DFT results

We ran r²SCAN on Ga2Au2Mg (space group P63/mmc, no. 194) and found that its interband contribution to ε2 at 0.5 eV is 85, its interband contribution to ε2 at 0.75 eV is 31, its interband contribution to ε2 at 1 eV is 16, its interband contribution to ε2 at 1.25 eV is 16, its interband contribution to ε2 at 1.5 eV is 20 and its interband contribution to ε2 at 2 eV is 15. When Ta12P7 (space group P-6, no. 174) is calculated with r²SCAN, the interband contribution to ε2 at 0.5 eV is 80, the interband contribution to ε2 at 0.75 eV is 58, the interband contribution to ε2 at 1 eV is 49, the interband contribution to ε2 at 1.25 eV is 53, the interband contribution to ε2 at 1.5 eV is 41 and the interband contribution to ε2 at 2 eV is 29.